Simulation summary

monoclinic (P21/c) HfO2 with Al on 6.25% of the cation sites and compensating vacancies on 1.56% of the O sites, clamped to the polar phase's (111) plane at 0% biaxial strain, in its own lowest orientation, one quasi-random Hf30Al2O63 cell
functional: r²SCAN+rVV10
remark: not checked against measurements; the monoclinic phase is strongly distorted
shortest edge length of the pseudo-cubic unit cell: 5.025 Å
intermediate-length cell edge in the pseudocubic setting: 5.142 Å
longest cell edge in the pseudocubic setting: 5.374 Å

monoclinic Hf0.5Zr0.5O2, space group P21/c, anion-doped with nitrogen (3.12% of anion sites) and containing 1.56% compensating oxygen vacancies, fully relaxed, single Hf16Zr16O61N2 SQS
functional: HSE06
remark: not checked against measurements
shortest edge length of the pseudo-cubic unit cell: 5.145 Å
intermediate-length cell edge in the pseudocubic setting: 5.187 Å
longest cell edge in the pseudocubic setting: 5.312 Å

oxygen-deficient, strontium-doped ZrO2 in the tetragonal P42/nmc structure (compensating vacancies on 3.12% of O sites, dopants on 6.25% of cation sites and filling one by one the adjacent cation layers stacked along b of the polar cell), Zr30Sr2O62 supercell, cell shape and volume relaxed to zero stress
functional: HSE06
remark: not checked against measurements
shortest edge length of the pseudo-cubic unit cell: 5.125 Å
intermediate-length cell edge in the pseudocubic setting: 5.134 Å
longest cell edge in the pseudocubic setting: 5.147 Å

monoclinic (P21/c) HfO2:Ce, 6.25% cation substitution, dopants in successive adjacent cation planes perpendicular to the polar phase's c direction, Hf30Ce2O64 supercell, cell shape and volume relaxed to zero stress
functional: LDA
shortest edge length of the pseudo-cubic unit cell: 5.077 Å
intermediate-length cell edge in the pseudocubic setting: 5.165 Å
longest cell edge in the pseudocubic setting: 5.239 Å

P42/nmc-phase Hf0.5Zr0.5O2 whose cation sites are 6.25% Ga and whose O sites are 1.56% vacant, the vacancies compensating the dopant, epitaxially strained to the (111) plane of the polar phase at +2% biaxial strain, in its own lowest-energy orientation, single Hf15Zr15Ga2O63 SQS
functional: r²SCAN+rVV10
remark: not checked against measurements; the tetragonal cell is distorted, and is tetragonal only on average
shortest edge length of the pseudo-cubic unit cell: 5.079 Å
intermediate-length cell edge in the pseudocubic setting: 5.084 Å
longest cell edge in the pseudocubic setting: 5.230 Å

P42/nmc-phase Hf0.5Zr0.5O2 whose cation sites are 12.5% Bi and whose O sites are 3.12% vacant, the vacancies compensating the dopant, fully relaxed, single Hf14Zr14Bi4O62 SQS
functional: LDA
remark: not checked against measurements; the tetragonal cell is distorted, and is tetragonal only on average
shortest edge length of the pseudo-cubic unit cell: 5.067 Å
intermediate-length cell edge in the pseudocubic setting: 5.082 Å
longest cell edge in the pseudocubic setting: 5.152 Å